r²SCAN run on (001) Al₈Ag₄CaSi surface in No. 99 finished: surface energy γ = 1.03 J m⁻²
r2SCAN+rVV10 run on (0001) Pt₂Tc surface in No. 164 finished: surface energy γ = 1.92 J m⁻²